DFT results

Calculations on the band of the umbrella of CH3 bonded to O (one mode per cell) at the reacting site before the step OMe* → O* + CH3* (earlier: OMe is adsorbed alone) on clean Rh(111) (simulation cell of 1.0 nm²) with r2SCAN+rVV10 (remark: not checked against measurements) yield an infrared intensity per cell for polarization perpendicular to the surface of 0.1 km/mol.